ordered Hg0.5Zn0.5Te in R3m, No. 160, (11-20) facet, 4.4 Å thick film by r2SCAN meta-GGA => surface energy 0.16 J/m²
IrCu5Al4 in C2/m, (010) surface, 6.0 Å film by PET-OMat-S (machine-learned potential) => surface energy 1.37 J/m²
B2NAs in C2/m, No. 12, (0 1 0) facet, 3.9 Å thick film by PET-MAD-S 1.6 (machine-learned potential) => surface energy 1.32 J/m²
Al2GeSiO7 in Cm, (010) surface, 11.8 Å film by SCAN (remark: doubtful: it includes the strain energy of another functional's geometry) => surface energy 1.95 J/m²
WMo in Cmmm, (100) surface, 7.9 Å film by DFT (PBE) => surface energy 3.68 J/m²
CoFe in Cmmm, No. 65, (0 1 0) facet, 10.0 Å thick film by DFT (PBEsol) => surface energy 2.65 J/m²
FeAlF5 in Immm, No. 71, (1 0 0) facet, 5.4 Å thick film by SevenNet-0 (machine-learned potential) => surface energy 0.64 J/m²
TiP in P6_3/mmc, No. 194, (11-20) facet, 5.2 Å thick film by DFT-LDA (remark: doubtful: it includes the strain energy of another functional's geometry) => surface energy 2.12 J/m²